Simulation summary

Q: What does BEEF-vdW give for SnSiTe3 (P-31m)?
A: The atomic volume is 33.8 Å3/atom.

Q: What does DFT-PBEsol give for ScHfAuZn (P4mm) (remark: doubtful)?
A: The average DOS within approximately ±0.2 eV of the Fermi level is 0.856 states/eV per atom and the average Fermi velocity is 2.708 10⁵ m/s.

Task: estimate the DFT (LDA) result for Bi3AlSe6 (R3m).
Answer: atomic volume 25.5 Å3/atom

Task: estimate the SCAN result for Na4ZnP2 (R-3m) (remark: doubtful: it includes the strain energy of another functional's geometry).
Answer: E_f -0.50 eV/atom

Q: What does WC+SOC give for TiPdPt (P63/mmc)?
A: The computed energy gap is 0.00 eV.

Task: estimate the r2SCAN-L result for Hf2MoAu (Fm-3m).
Answer: atomic volume 18.7 Å3/atom

Q: What does DFT-HSE06 give for GaAlIn2SbAs3 (Pmm2) (remark: doubtful)?
A: The m_h* (harmonic average over directions) is 0.121 m₀.

Q: What does GAM give for Pb3SnSeTe3 (P4/mmm) (remark: without LO-TO splitting)?
A: The ω_max(Γ) is 105 cm^-1.

Q: What does DFT-r2SCAN give for Rb2HfIBr5 (I4mm) (remark: doubtful)?
A: The m_h* (harmonic average over directions) is 0.949 m₀.

Q: What does DFT-PBEsol give for TiIrGe (P-6m2) (remark: without LO-TO splitting)?
A: The ω_max(Γ) is 265 cm^-1.

Q: What does DFT-PBEsol give for AuSnSb2 (Cmmm)?
A: The lattice parameter a is 5.882 angstrom, the cell parameter along the b axis is 8.257 angstrom, the lattice constant c is 4.154 angstrom, the density is 9.205 g/cm³ and the mean nearest-neighbour distance is 2.810 angstrom.

Task: estimate the DFT-HSE06 result for Zr2As (I4/mmm).
Answer: atomic volume 19.5 Å3/atom

Q: What does DFT-PBEsol give for SrPb2Bi (P4/mmm) ((110) biaxial strain, ε = +1.6%)?
A: The atomic volume is 31.3 Å3/atom.

Task: estimate the DFT-HSE06 result for Pt2SeS (Fmmm) (ε_[100] = -2.25%, uniaxial).
Answer: softest optical mode frequency at q = 0 (negative if unstable) 82.05 cm^-1

Task: estimate the DFT-r2SCAN result for VTlF3 (Pm-3m) (remark: doubtful: two programs disagree under PBEsol).
Answer: frequency of the highest optical mode at Γ in the computed cell 500.3 cm^-1

Q: What does DFT-HSE06 give for Ge3C (R3m) (-2.25% uniaxial strain along [11-20], other dimensions held)?
A: The average DOS within approximately ±0.2 eV of the Fermi level is 0.087 states/eV per atom.